Computed values

gas-phase dissociative electron attachment e⁻ + disilazane → SiH3NHSiH2⁻ + H | B2GP-PLYP-D3(BJ)//ωB97X-D3(BJ) (remark: not checked against measurements) | thermodynamic threshold energy at 0 K: 2.53 eV
symmetric Σ17 (410) [001] tilt grain boundary in face-centered cubic silver | RPBE (remark: the same calculation in r2SCAN missed its lab check) | specific grain boundary energy: 0.439 J m-2
θ-dinickel silicide, r2SCAN structure | PBEsol + Boltzmann transport with a constant mean free path (remark: the same calculation in r2SCAN missed its lab check; the lattice has imaginary phonons at 295 K in one or more functionals) | low-field ordinary Hall constant at 295 K for a field applied along the a direction (positive if hole-like): 0.489 ×10⁻¹⁰ m³/C | ordinary Hall coefficient R0 in the low-field limit (T = 295 K, H ∥ c, negative for electrons): 0.941 ×10⁻¹⁰ m³/C | ordinary RH at 295 K (low-field limit, directional average, negative if electron-like): 0.639 ×10⁻¹⁰ m³/C
dissociation of an isolated TaBr5 molecule into TaBr4 and Br⁻ upon capture of a free electron | B2GP-PLYP-D3(BJ)//ωB97X-D3(BJ) (remark: not checked against measurements) | thermodynamic threshold energy at 0 K: -0.20 eV
amorphous HfO2 with 6.7 OH per nm², reaction Ru(chd)(CO)3 → Ru(chd)(CO)2* + CO (Ru(chd)(CO)3 = tricarbonyl(1,3-cyclohexadiene)ruthenium), 1.19 nm² cell | r²SCAN+rVV10 (remark: one patch of a glass that a learned potential made) | net Bader charge of the reacting O atom at the TS: -1.33 e | net Bader charge of the reacting Ru atom at the TS: 0.81 e | net Bader charge of the reacting C atom at the TS: 1.00 e
Al2O3 film on the Al0.25Ga0.75N(0001) substrate, Ga atom (bonded to 1 O at 1.84 Å and 3 N at 1.93 to 1.95 Å; 1.1 Å into the Al0.25Ga0.75N from the interface at the Ga face (0001) of Al0.25Ga0.75N) in a stack | r²SCAN ΔSCF on HSE06 geometries (remark: atoms' shifts narrowly missed their lab check; one small model of the interface; the glass has partly ordered) | Ga 2p core-electron binding energy shift (ΔCEBE), with the Al0.25Ga0.75N interior average set to zero: 0.21 eV
substitutional Ge on the Rh site 3.3 Å below the Si-terminated (011) surface of MnP-type RhSi, axes b < a < c | BEEF-vdW on rescaled rev-vdW-DF2 geometries (remark: the same calculation in rev-vdW-DF2 missed its lab check on pure metals; a whole plane shifted sideways, so it may depend on the slab's size; metastable, as a structure with a displaced host atom lies lower) | substitutional energy of Ge at the Rh site (μ_Ge and μ_Rh from the pure solids): 2.86 eV
gaseous GeMe3(NEt2), name: (diethylamino)trimethylgermane | ωB97M-V//ωB97X-D3(BJ) | N 2p character of the vertically ionized orbital: 70 % | C 2p character of the vertically ionized orbital: 16 % | H 1s character of the vertically ionized orbital: 8 % | √⟨r²⟩ of the orbital emptied upon vertical ionization: 1.7 Å